DFT results

compound  symmetry  system  method  remark  result
surface reaction CH$_{3}$C(CH$_{2}$)NC(CH$_{3}$)NC(CH$_{2}$)CH$_{2}$_ads → CH$_{3}$C(CH)NC(CH$_{3}$)NC(CH$_{2}$)CH$_{2}$_ads + H_ads on single-crystal Cu(111)  -  -  r²SCAN+rVV10//rev-vdW-DF2  not checked against measurements  reaction energy (each species adsorbed separately) 0.26 eV
amorphous In-Ga-Zn-O (In:Ga:Zn = 1:1:2)  -  O atom (bonded to 2 In and 2 Zn; 2.96 Å from the defect) at an O vacancy holding one H (charge +1; as H on metal; the missing O was bonded to 2 In and 2 Zn; nearest metals Zn at 1.8 Å, In at 2.1 Å, In at 2.3 Å, Zn at 2.5 Å and In at 3.1 Å)  LAK on r²SCAN geometries  such values missed their lab check; a learned potential made the glass  quadrupole coupling C_Q of ¹⁷O -3.78 MHz
Sn on Ga's site in free-standing monolayer GaTe  -  -  dielectric-dependent range-separated hybrid r²SCAN  -  most stable charge with Fermi level in mid gap 1 e; highest stable charge 1 e; lowest stable charge -1 e
monoclinic (P21/c) HfO2 with uncompensated vacancies on 1.56% of the O sites  -  clamped to the polar phase's (001) plane at -2% biaxial strain, in its own lowest orientation, Hf32O63 cell  DFT-LDA  not checked against measurements  shortest edge of the pseudocubic cell 4.877 Å; middle edge of the pseudocubic cell 5.078 Å; longest edge of the pseudocubic cell 5.281 Å
CaF2  Fm-3m  interstitial W  r²SCAN with HSE06 band edges  a lower state may be missing; the guest may have taken a host atom's site; spin-orbit coupling matters here, and is left out; less sure for a partly filled d or f shell; an unsure finite-size correction; the carriers may be the host's own; a charge may not be stable; the host's gap may be too narrow  transition level above valence band (+5/+4) 1.15 eV; transition level below conduction band (+5/+4) 8.30 eV
a-InGaZnO$_{4}$ cooled at a rate of 3 × 10¹² K/s  -  H atom (of a hydroxyl; nearest O at 0.984 and 1.84 Å; its O has Zn at 1.97 Å (which has 4 O), Zn at 2.05 Å (4 O), In at 2.22 Å (5 O)) at an O vacancy holding two H (charge +2; as one H on metal and a hydroxyl; the missing O was bonded to 3 Ga; nearest metals Ga at 1.6 Å, Ga at 2.1 Å, Ga at 2.7 Å, Ga at 2.9 Å and In at 3.4 Å)  r2SCAN meta-GGA  such values missed their lab check, which had only other elements; a learned potential made the glass; includes a lasting rearrangement of the glass  quadrupole coupling C_Q of ²H 0.239 MHz; field-gradient asymmetry η 0.01
gas-phase reaction Mn(iPr-amd)2 + HF → MnF(iPr-amd) + HiPr-amd  -  iPr-amd: N,N'-diisopropylacetamidinato  ωB97M(2)//PBE0-D3(BJ)  not checked against measurements  reaction enthalpy at 298 K 4.2 kJ/mol
monoclinic hafnium oxide  -  hydrogen at an interstitial site complexed with nitrogen at an interstitial site, spin magnetic moments of 0 and 1 μB in charge states 0 and -1, respectively  HSE06 hybrid DFT  one charge is never the lowest (negative U); the host also self-traps holes; such barriers missed their lab check, and real ones can be far lower  classical capture barrier from the configuration-coordinate curves (hole capture at charge -1) 0.20 eV
Ta(NH)Cl$_{5}$* dissociation into TaCl$_{5}$* + NH* on the nitrogen-terminated (10$\bar{1}$1) surface of ε-TaN  -  -  harmonic transition-state theory on optB88-vdW//rev-vdW-DF2  the same calculation in rev-vdW-DF2 missed its lab check on barriers; further bonds break past the saddle  log10 of the forward rate constant in s⁻¹ (200 °C) -2.8; log10 of the forward rate constant in s⁻¹ (300 °C) 0.1; log10 of the forward rate constant in s⁻¹ (400 °C) 2.1; log10 of the backward rate constant in s⁻¹ (300 °C, per site at unit coverages) -12.1
amorphous In-Ga-Zn-O (In:Ga:Zn = 2:1:3)  -  O atom (bonded to 1 Ga and 3 Zn; 2.43 Å from the defect) at interstitial H (charge -1; as H on metal; nearest metals Ga at 1.7 Å, Zn at 2.0 Å, Zn at 2.4 Å, Zn at 2.8 Å and Zn at 3.2 Å)  LAK on r²SCAN geometries  such values missed their lab check; a learned potential made the glass; usually not the lowest form at this charge; the sign means little, as η is near 1  quadrupole coupling C_Q of ¹⁷O 2.60 MHz
gas-phase dissociative electron attachment e⁻ + PH2Et → PHEt⁻ + H  -  -  ωB97M-V//ωB97X-D3(BJ)  not checked against measurements  thermochemical threshold energy at 0 K 2.49 eV
reaction Ir(acac)3* → Ir(CH3C(O)CC(CH3)O)(acac)2* + H* on Ir(111) precovered with 23.6 B per nm²  -  1.61 nm² cell, acac: acetylacetonate  r²SCAN+rVV10//rev-vdW-DF2  the same calculation in rev-vdW-DF2 missed its lab check on clean surfaces' barriers; the search may have missed a lower arrangement of the layer  activation barrier from the adsorbed reactant 1.64 eV; energy of the transition state relative to the gas-phase reactant -0.28 eV
Ta(CH$_{3}$O)$_{2}$* + H* → Ta(CH$_{3}$O)* + CH$_{3}$OH* on Al-terminated Al$_{3}$Ta(110)  -  -  rev-vdW-DF2  the saddle is only one stage's, and another may be higher; DFT didn't follow the whole path  Ta-O distance in the transition state (breaking bond) 3.18 Å; O-H distance in the transition state (forming bond) 0.99 Å; magnitude of the transition state's imaginary frequency (rigid slab) 74 cm-1; net Bader charge on the adsorbate in the transition state -0.29 e; zero-point correction to the forward barrier 0.12 eV
glassy Al$_{2}$SiO$_{5}$  -  one triplet O2 molecule  PBE0-D3(BJ) on r²SCAN+rVV10 geometries  not checked against measurements; a learned potential made the glass; the search can miss sites where the gas takes an electron or reacts; in some cells counted from a lower form of the glass  barrier to diffusion (highest point of the easiest path through the glass, relative to the lowest site, median over 5 cells) 2.15 eV
coherently strained V on Pt(110)  -  1-monolayer film  r²SCAN+rVV10  the slab's magnetism may be an artefact  work function 3.70 eV; shortest distance from the first layer to substrate Pt 2.50 Å; Bader charge per atom of the first layer 1.08 e; magnitude of the top layer's Hirshfeld spin moment per atom 1.94 μB; top layer's d-band centre relative to the Fermi level 0.19 eV
free-standing Hf$_{0.5}$Zr$_{0.5}$O$_{2}$ slab (parent phase: monoclinic P21/c, orientation: ($\bar{1}$11), cation layers: 2)  -  alternating Hf/Zr planes, optimized in-plane lattice constants, areas from the as-cut cell, no adsorbates  r²SCAN on r²SCAN+rVV10 geometries  not checked against measurements  surface energy (mean of both faces) 1.1 J/m²; energy relative to the bulk monoclinic (P21/c) phase 757.4 meV per cation; magnitude of the difference between its faces' vacuum levels 0.13 eV